DFT results

## Rh4Co (C2/m), (001) surface, 16.8 Å film
LDA results
theoretical VBM–CBM gap: 0.00 eV